Calculated properties

formula	symmetry	theory	remark	enthalpy of formation [eV per atom]
Ta3TiC2Sn2	P3m1	SCAN	doubtful: it includes the strain energy of another functional's geometry	-0.48